* SrO2 [I4/mmm]: r2SCANh static dielectric constant 12